Calculated properties

compound & symmetry & system & functional & remark & result \\
\hline
amorphous SiO2 of low density & - & reaction Si-O + NH3 → Si-NH2 + H-O of one molecule with one Si-O bond, at one 1.63 Å bond picked as typical, with the attacked Si bonded to 4 O, and the leaving O to 2 Si at an angle of 127° to the bond & rev-vdW-DF2 on r2SCAN+rVV10 geometries & not checked against measurements; the glass is a bond-switching model; other bonds change too & energy of the molecule beside the bond before it reacts (relative to the free gas and the empty glass) -0.53 eV \\
bixbyite diindium trioxide & - & osmium replacing indium (OsIn), charge +1, spin 1, on the In site with 6 O at a mean 2.18 Å, about Ci symmetry & hybrid DFT (HSE06) & - & net spin on all the In atoms 0.06 electrons; net spin on all the O atoms 0.40 electrons; net spin on all the Os atoms 1.55 electrons \\
otherwise adsorbate-free AlAs(110) surface & - & reaction C2H5* + H* → C2H6(g) (recombinative desorption) at two top atoms that face each other across a trough (Al-C2H5 and As-H), 1.36 nm² simulation cell & rev-vdW-DF2//r2SCAN+rVV10 & r2SCAN+rVV10 missed its lab check on barriers & activation barrier 0.92 eV; reverse barrier (from the adsorbed products) 1.61 eV \\
Pt(CH3)2(CO)2 adsorbed on Si-terminated PtSi(011) (axes b < a < c) precovered with 3.8 N(CH3)2 per nm² & - & periodic surface cell of 1.58 square nanometres & optB88-vdW//rev-vdW-DF2 & the same calculation in rev-vdW-DF2 missed its lab check on clean surfaces & adsorption energy (negative if bound) -0.88 eV \\
complex of CrO₂Cl with SiCl₄ produced in the gas-phase abstraction reaction between CrO₂Cl₂ and SiCl₃ & - & spin doublet & ωB97M-V//ωB97X-D3(BJ) & not checked against measurements & enthalpy at 298 K relative to the separated reactants -254.0 kJ/mol \\
Cu-for-Al substitution at the CSL interface of NiAl(110) and 3C-SiC(111) (Si-terminated) & - & 1.16 nm² of interface per solute atom, surface cell ratio 10:14, relative rotation 10.9°, residual SiC strain 1.4% / -0.6% & DFT (PBEsol) & not checked against measurements; an idealized interface, with no sites tried inside the SiC & segregation energy from a substitutional site in bulk NiAl (negative if bound) (most stable site) -0.26 eV \\
HfZrO4 & Pc & Ti on Hf's site next to interstitial H, polar orthorhombic phase, Hf and Zr in alternate (001) planes, charge -3, spin 1, about C1 symmetry, nucleus: Hf with 7 O at 2.06 to 2.23 Å, 3.47 Å from the atom with the most spin & r2SCAN on HSE06 geometries & hardly checked against measurements for such a metal; the isotropic part lacks core polarization & isotropic ¹⁷⁷Hf hyperfine coupling a 5.50 MHz; axial ¹⁷⁷Hf hyperfine coupling b (A∥ = a + 2b) -0.17 MHz \\
interstitial H near the Al₂O₃/As-terminated GaAs(001) interface & - & 2.4 Å into the GaAs from interface 2, the lower As-terminated (001) face of GaAs against Al2O3, bonded to 1 As at charge +1, bonded to 1 Ga at charge -1 & HISS & one site in one model; its depth differs with its charge; the same calculation in HSE06 missed its lab check & transition level above valence band of GaAs (+1/-1) 1.33 eV \\
bare rutile TiO2(110) & - & ligand transfer O* + Hacnac → O-H* + acnac* (acnac = 4-iminopent-2-en-2-olate), which hands acnac to a top Ti atom (originally bonded to 5 O), 1.15 nm² cell & transition-state theory on ωB97M-V//r2SCAN+rVV10 & not checked against measurements; sensitive to the slab's thickness & log10 of the rate constant of crossing the barrier in s⁻¹ (from the adsorbed state, 150 °C) 4.6; log10 of the rate constant of crossing the barrier in s⁻¹ (from the adsorbed state, 250 °C) 6.2; log10 of the rate constant of crossing the barrier in s⁻¹ (from the adsorbed state, 350 °C) 7.2 \\
reaction Ni(tmeda)Cl2* → NiCl2* + tmeda* on Ni/Si-terminated NiSi(111) precovered with 2.6 H per nm² & - & 1.54 nm² cell, tmeda: tetramethylethylenediamine & r2SCAN+rVV10//rev-vdW-DF2 & the same calculation in rev-vdW-DF2 missed its lab check on clean surfaces' barriers; an adsorbed state may be short-lived; the path may rise further; only an estimate, as no saddle converged; may be bound too weakly, as this method favours another spin & activation barrier from the adsorbed reactant 0.35 eV \\
elementary step Co(CH₂CHCH₂)(CO)₃* → Co(CH₂CHCH)(CO)₃* + H* on CoSi(100) (Co/Si termination, Si precoverage 14.1 nm⁻²) & - & periodic surface cell of 1.56 square nanometres & harmonic transition-state theory on RPBE//rev-vdW-DF2 & the surface itself rearranges & log10 of the reaction probability per collision from the gas (300 °C) -14.9 \\
HfO₂ on Si(110) with an interfacial SiO₂ layer & - & O vacancy (charge 0; 4.8 Å into the amorphous HfO2 from the SiO2/HfO2 interface nearest the channel's upper face; nearest its centre are Hf at 1.9 Å, Hf at 2.1 Å and O at 2.5 Å) in a stack & PBEsol on HSE06 geometries & atoms' shifts narrowly missed their lab check; one small model of the interface & initial-state O 1s binding-energy shift caused by the defect (one atom 2.8 Å from the defect's centre, the higher in value of 2 sorts there) 0.08 eV; initial-state O 1s binding-energy shift caused by the defect (one atom 3.0 Å from the defect's centre, the lower in value of 2 sorts there) 0.01 eV; initial-state O 1s binding-energy shift caused by the defect (mean over 2 atoms 3.0 Å from the defect's centre, the higher in value of 2 sorts there) 0.15 eV; initial-state O 1s binding-energy shift caused by the defect (mean over 2 atoms 3.1 Å from the defect's centre) -0.01 eV; initial-state Hf 4f binding-energy shift caused by the defect (mean over 2 atoms 3.3 Å from the defect's centre) 0.01 eV; initial-state O 1s binding-energy shift caused by the defect (one atom 3.3 Å from the defect's centre) 0.14 eV \\
diamond cubic elemental silicon & Fd3̄m & gold–bismuth complex (AuSi–BiSi), total magnetic moment 0 μB for q = 0 and 1 μB for q = -1 & hybrid DFT (HSE06) & the spin is unsure; such barriers missed their lab check, and real ones can be far lower & classical capture barrier from the configuration-coordinate curves (electron capture at charge 0) 0.27 eV; Marcus capture barrier (electron capture at charge 0) 0.21 eV; Marcus capture barrier (hole capture at charge -1) 0.85 eV \\
NH₂/NH-terminated β-Si₃N₄(0001) (6.0 NH₂ nm⁻², 6.0 NH nm⁻²) & - & reaction N-H* + TaCl5 → N-TaCl4* + HCl (first ligand exchange), 1.50 nm² simulation cell & ωB97M-V//r2SCAN+rVV10 & not checked against measurements & adsorption energy before reaction (negative if bound) -1.63 eV \\
4H-SiC & P63mc & Cl on C's site, 4H polytype, hexagonal (h) C site, neutral, 1 unpaired electron, averaged over directions & HSE06 (partly with r2SCAN force constants) + T-matrix and Boltzmann transport & the same calculation in r2SCAN missed its lab check; leaves out scattering by the defect's spin or reorientation; from a small supercell, whose images affect the defect strongly & lattice thermal conductivity at 300 K (1e17 defects/cm³) 470 W/(m K); lattice thermal conductivity at 300 K (1e18 defects/cm³) 460 W/(m K); lattice thermal conductivity at 300 K (1e19 defects/cm³) 389 W/(m K); lattice thermal conductivity at 300 K (1e20 defects/cm³) 230 W/(m K); lattice thermal conductivity at 300 K (1e21 defects/cm³) 106 W/(m K) \\
an extra N atom in amorphous Ir45Ta55 & - & in one cell, at the highest saddle of the easiest endless path, with nearby atoms Ta 2.02, Ta 2.07, Ir 2.19, Ir 2.20, Ta 2.58 Å away & DFT (r2SCAN) & a learned potential made the glass & Bader charge of N -1.40 e; rough partial volume of N 5.0 Å³; largest displacement of a host atom (one of Ta) 0.37 Å \\